DFT results

Y2Pm2O5Se (P-3m1) by hybrid DFT (HSE06) (remark: 4f levels left out) -> calculated bandgap energy 3.19 eV